{"formula": "Cu1 P4", "sg": "P21/c", "case": "(010) face, 9.7 Å thin film", "xc": "r2SCAN", "work function [eV]": 5.12}